{"formula": "the reaction MoO2I2* → MoO2I* + I* on Mo(110) precovered with 8.9 C per nm²", "case": "1.12 nm² cell", "xc": "r2SCAN+rVV10//rev-vdW-DF2", "remark": "the same calculation in rev-vdW-DF2 missed its lab check on clean surfaces' barriers; the layer has a lower arrangement that the search missed; the surface itself rearranges; the layer rearranges into a higher form than its reference, and a lower one may exist; may include a further rebuilding of the surface; the top lies below the separated reactants or products", "energy of the transition state relative to the gas-phase reactant [eV]": -6.87}
{"formula": "reaction Ru(C2H5)Cp(CO)2* → Ru(C2H5)Cp(CO)* + CO* on Ru(0001) precovered with 3.1 C2H5 per nm²", "case": "1.59 nm² cell", "xc": "RPBE//rev-vdW-DF2", "remark": "the barrier may be too high, as the path starts above the reactants' lowest state", "energy of the transition state relative to the gas-phase reactant [eV]": 0.68, "energy of the transition state less that on the clean surface, both relative to the gas [eV]": 0.96}